Computed values

C2H2(a) → CHC(a) + H(a) on the Mo(321) facet
functional: rev-vdW-DF2
remark: not checked against measurements
ΔE_rxn (species adsorbed separately): -0.31 eV

In-Ga-Zn oxide (amorphous, 5:1:6 metal atomic ratio), Zn atom (bonded to 5 O; 3.97 Å from the defect) at an O vacancy (charge 0; the missing O was bonded to 1 In and 3 Zn; nearest metals In at 1.5 Å, Zn at 1.5 Å, Zn at 2.4 Å, Zn at 2.9 Å and In at 3.5 Å)
functional: LAK on r2SCAN geometries
remark: such values missed their lab check; a learned potential made the glass; it may ionize in a larger cell
⁶⁷Zn quadrupole coupling constant (C_Q): -27.6 MHz

N-terminated rock-salt TaN(111) / Al-terminated θ-CuAl2(110) junction, listed from the bottom up, matched at 7:3 surface cells, strained by up to 1.6%, each crystal's close-packed rows turned from the last one's by 17°
functional: r2SCAN + Landauer transport
remark: this method missed its lab check on sharp joins of pure metals; an idealized interface; may not be converged
Sharvin-corrected specific resistance: 5.43 fΩ m²
mean electron reflection coefficient for incidence from the bottom TaN layer: 90.5 %
R̄ for electrons incident from the upper CuAl2: 82.2 %
G/A (Landauer): 0.1589 ×10¹⁵ S/m²

α-cristobalite SiO2(101) with 4.9 single silanols per nm², O atom (in C4H10AlO4; bonded to H and O; accepting an H bond from O, donating an H bond to O) of the adsorbed product of the step O-AlMe(OiPr)* + O3 → O-Al(OiPr)(CH2-OOOH)* (earlier: AlMe2(OiPr) monomer binds at O-H and loses Me as CH4), coverage 0.61 per nm²
functional: r2SCAN ΔSCF on r2SCAN+rVV10 geometries
remark: its lab check passed, but had no case like this; the product may have lower forms; less sure, as electrons probably drifted into a level that the hole pulls down
O 1s BE (vs. E_vac of the adsorbate-free surface, one-point calibration to experiment): 539.33 eV
oxygen 1s core-electron binding energy shift (ΔCEBE) from the same level in the substrate: 1.36 eV
core-hole screening contribution to the O 1s BE shift relative to the substrate signal: -0.77 eV